Formula  Symmetry  Theory  Bulk modulus [GPa]
Ca2GeO4  Fddd  r2SCAN meta-GGA  101
Ga1 In2 Mg5  I4/mmm, tetragonal  PET-OMAD-S (machine-learned potential)  42